First-principles data

PtRa2 [P-3m1, No. 164] / isotropic Eliashberg theory in PBEsol / isotropic Eliashberg Tc: 0.0 K